Calculated properties

PBE+U run on monoclinic sodium thallium vanadium oxide NaTlV₂O₆ [C2/c] finished: energy of formation = -2.2 eV/atom